DFT results

## Ba5CaGa2O2 (space group I4/mmm)
PBEsol results
transverse speed of sound in a polycrystal: 1.994 km/s
elastic Debye temperature: 215.1 K

## LaHg3Al (space group I4mm), -0.5% (001) biaxial strain
r2SCAN results
remark: without LO-TO splitting
highest zone-center phonon: 296 cm⁻¹

## CsOsF6 (space group R-3m), on the lattice of FrOsF6
mBJ results
magnetic moment: 0.38 μB per atom

## TaNb4 (space group R-3m)
MACE-MPA-0 (machine-learned potential) results
remark: doubtful: it relaxed to a cell whose proportions differ from the given one's by over 8%
volume: 18.3 Å³ per atom

## Hf2N2S (space group P-3m1)
CHGNet 0.3.0 (machine-learned potential) results
volume: 14.5 Å³ per atom

## Sn5Si3 (space group Amm2)
PBEsol results
formation energy: 0.14 eV per atom

## MgHfAu4Zn2 (space group P4/mmm)
PBEsol results
volume: 16.8 Å³ per atom

## Mg2ScWS3O3 (space group P1)
HSE06 results
density of states within about 0.4 eV of the Fermi level: 0.205 states/eV per atom
energy of mixing from Mg2ScWO6 and Mg2ScWS6 in the R3 structure: 58.66 meV/atom